Computed values

O8SnZn6 (Fm-3m, No. 225) | PBEsol | electron band mass: 0.20 m_0
AlAs6In6Sb (R3m, No. 160), P = 4 GPa | HISS+SOC | computed min. direct gap: 0.310 eV
Ba2CdO3 (P-3m1, No. 164) | PET-MAD-S 1.6 (machine-learned potential) | average volume per atom: 18.0 Å^3/atom
Al3As2In4P5 (R3m, No. 160) | PET-OMat-S (machine-learned potential) | minimum optical phonon frequency ω_min at the Γ point (imaginary modes negative): 31.26 cm^-1
Pb2S3Zn (Cmcm, No. 63) | LDA | ΔHf: -0.56 eV/atom
HfSe2 (R-3m, No. 166) | GW (G0W0 from HSE06) | computed Eg: 1.41 eV [measured: HfSe2 (P-3m1): band gap = 1.1 eV]
HgZn2S3 (R3m) | PBEsol | elastic stiffness constant C13: 48.37 GPa | elastic stiffness constant C33: 136.2 GPa | elastic stiffness constant C44: 21.55 GPa | ν (Hill average): 0.339 | polycrystalline longitudinal sound velocity: 4.304 km/s | polycrystalline transverse sound velocity: 2.124 km/s
BiBr2LaO2 (P4mm, No. 99) | PBEsol | bulk modulus B: 46 GPa
Hf2Te2SeS7 (P1) | r²SCAN+D3(BJ) | average distance from S to its 3 nearest neighbors: 2.602 angstrom
C4Ti2V3 (C2/m, No. 12), P = 12 GPa | SOGGA | electronic density of states near the Fermi level (within about 0.2 eV): 0.390 states/eV per atom
BaGa6 (P4/mmm, No. 123) | optPBE-vdW | electronic density of states near the Fermi level (within about 0.2 eV): 0.421 states/eV per atom
beta1-AlCu3, +2% isotropic strain within the (111) plane | EAM (force field) | average volume per atom: 13.6 Å^3/atom
BeHgS2 (R3m, No. 160) | r2SCAN (remark: without LO-TO splitting) | ω_max(Γ): 589 cm^-1
N5Nb4 (I4/m, No. 87), +1.5% axial strain in the [100] direction | PBEsol+DMFT | computed Eg: 0.00 eV
Hf2NbTe2 (I4/mmm, No. 139) | r²SCAN+D3(BJ) (remark: without LO-TO splitting) | ω_max(Γ): 234 cm^-1
Bi2P2Te4I3Br (Cm) | LDA | computed Eg: 0.59 eV